DFT results

NdRhSi₂ (neodymium rhodium silicide) (space group Cmcm), (010)-oriented surface, top layer Si, then Nd by r2SCAN => surface energy per unit area 1.66 J m-2
α-quartz GeO₂ (space group P3₁21), Y(Ge)-Hf(Ge) associate by HSE06 (remark: the host may rearrange around Hf_Ge–Y_Ge(+2); Y_Ge can rearrange into a lower defect; the host may rearrange around Y_Ge(+2); a lower state of Y_Ge(+2) may be missing) => Eb (energy released on pairing) for (Hf(Ge)-Y(Ge))⁺² formed from Hf(Ge)⁰ + Y(Ge)⁺² 0.44 eV
Ge5Te4Se (space group I4/mmm), (107) surface, ending in half a plane of Se over Ge by r2SCAN+rVV10 => direction-averaged surface stress (tensile positive) 0.7 N/m
MnIr₄ intermetallic (space group I4/m), (101)-oriented surface, top layer Ir, then Ir, Ir and Ir by r2SCAN => work function Φ 5.16 eV